crystal & system & theory & remark & result \\
\hline
amorphous SiO$_{2}$ with 4.1 OH/nm² & reaction O-H* + SiH2(NEt2)2 → O-SiH(NEt2)2* + H2 (SiH2(NEt2)2 = bis(diethylamino)silane), 1.45 nm² supercell & r²SCAN+rVV10 & this method missed its lab check on barriers; one patch of a glass that a learned potential made; the adsorbed and transition states count from slightly different forms of the surface; the slab has a lower form & activation barrier (from the adsorbed state) 1.37 eV \\
an isolated pair of neutral Pd and Re atoms & lowest electronic state found, head-on collision, by centre-of-mass energy & scalar-relativistic MP2 & not checked against measurements; lacks spin-orbit coupling, which matters here & distance of closest approach (at 30 eV) 1.427 Å; distance of closest approach (at 100 eV) 1.184 Å \\